## Ba3PdSn3 (P-1), neutral hydrogen interstitial, 28-atom cell, from the pure elements
HSE results
remark: doubtful: it includes the strain energy of another functional's geometry
formation enthalpy: -0.21 eV

## Sc7P3 (P63mc), neutral phosphorus vacancy, 40-atom cell
HSE12s results
mean density of states in a window of roughly ±0.4 eV centred on EF: 0.692 states/eV per atom

## ScSbSe3 (R3m), sheet, 1 layer
HSE results
theoretical direct band gap: 1.879 eV

## SnNi2Se3 (0001) (P-3m1), 5.1 Å film
GGA-PBEsol results
work function φ: 4.18 eV

## NbCo3 (Fmmm)
MACE-MPA-0 (machine-learned potential) results
volume per atom: 12.4 A^3/atom

## LiNiH3 (Pm-3m)
r²SCAN results
mean density of states in a window of roughly ±0.4 eV centred on EF: 0.157 states/eV per atom

## ordered Mg0.2Zn0.8O (Immm)
r²SCAN results
unit cell dimension a: 3.012 Å
lattice parameter b: 4.254 Å
cell length c: 15.04 Å

## V2AlN (11-20) (R-3m), 4.3 Å film
r²SCAN results
work function φ: 3.93 eV

## ordered ZnSe0.8Te0.2 (Cm), gallium incorporated on the zinc sublattice (next to 3 Se and 1 Te), 1 in 15
HSE results
substitution energy E_sub: 1.71 eV

## Mg2CuGaSe4 (I-42m), chlorine incorporated on the selenium sublattice, 1 in 20
HSE results
substitution energy E_sub: 0.61 eV

## Ir2PdSi2 (P4/mbm), neutral iridium vacancy, 40-atom cell, from the pure elements
HSE results
remark: doubtful: it includes the strain energy of another functional's geometry
formation enthalpy: 1.51 eV

## Ca2LaInSe2S2 (P2/m)
r²SCAN results
θD from the mean sound velocity: 266.4 K

## InGa2AlSb4 (C2), cadmium incorporated on the indium sublattice, 1 in 6
GGA-PBEsol results
theoretical energy of the lowest unoccupied state relative to the highest occupied state: 0.000 eV

## niobium monoxide (NbO) (Pm-3m), rhodium incorporated on the niobium sublattice, 1 in 12
PBEsol+DMFT results
long-time d-shell moment in the paramagnet (maximum over sites): 0.924 μB
maximum instantaneous local moment of a d shell: 1.582 μB

## full-Heusler MgPd2Sb (110), 9.1 Å film
r²SCAN results
surface formation energy: 0.73 J/m^2

## BeCdZn2S4 (Cm), selenium incorporated on the sulfur sublattice (site 1 of 8), 1 in 16
r²SCAN results
substitution energy E_sub: 0.40 eV